First-principles data

r²SCAN gives a palladium monotelluride(11-20) slab in R3m, No. 160 (film thickness 11.0 Å) a workfunction of 5.02 eV.

PBEsol predicts that chlorine at the nitrogen position (Cl_N) (next to 6 Hf) in Hf3ZrCN2 in R3m, No. 160 (1/8 substitution) has a density of states within about 0.4 eV of the Fermi energy of 0.418 states/eV per atom.

HSE06 gives a neutral iron monovacancy (V_Fe) in Ta4FeP in P4/mcc, No. 124 (24-atom supercell) a density of states within about 0.4 eV of the Fermi energy of 0.547 states/eV per atom.

r²SCAN gives Fe5PtPd2Ni2 in P4mm an E_f of -0.13 eV per atom.

LDA gives Sc2Rh3Sn2 in Cm a density of states within about 0.4 eV of the Fermi energy of 0.447 states/eV per atom.

BEEF-vdW predicts that a slab model of the (001) surface of TiTa2Ge6 (~14 Å thick ({0001} of the parent hexagonal lattice), outermost Ta replaced by Mo) has a computed bandgap of 0.00 eV.

vdW-DF3-opt1 gives tantalum at the bismuth position (Ta_Bi) in anti-ThCr2Si2-type La2BiO2 (1/5 substitution) a density of states within about 0.4 eV of the Fermi energy of 0.377 states/eV per atom.

HSE06 gives a SrMgAg2Zn2(11-20) slab in P-3m1, No. 164 (film thickness 4.5 Å) a workfunction of 3.47 eV.